Simulation summary

HSE06-D3(BJ)//r2SCAN+rVV10 with a CCSD(T) cluster correction run on non-crystalline SiO₂ with 4.1 F atoms per square nanometre, etch step (*O)SiF3 + Cl(g) → *O• + SiClF3(g) (Cl• breaking the last Si-O back bond, from the Si side; once the site has reacted with 2 HF), at a site where one Si atom starts bonded to F at 1.56, F at 1.57, F at 1.57, O at 1.60 Å, 1.45 nm² cell (remark: not checked against measurements; one patch of a glass that a learned potential made; one site of one small amorphous model; the surface is metastable, as it has a lower form; without the halogen atom's spin-orbit coupling) finished: adsorption energy before reaction (negative if bound) = -0.18 eV, reaction energy (from the separated reactants to the separated products) = 1.82 eV, reaction energy (from the separated reactants to the adsorbed products, before desorption) = 1.30 eV
HSE06-D3(BJ)//r2SCAN+rVV10 with a ωB97M-V cluster correction run on H-terminated Si(110) (one H per surface Si atom), etch step (*Si)(*SiH)2Si• + COF2(g) → (*Si)(*SiH)2SiF + COF(g) (the dangling bond taking F from COF2), 1.25 nm² cell (remark: not checked against measurements) finished: adsorption energy before reaction (negative if bound) = -0.17 eV, reaction energy (from the separated reactants to the separated products) = -0.51 eV, reaction energy (from the separated reactants to the adsorbed products, before desorption) = -0.68 eV, desorption energy of the gaseous product = 0.17 eV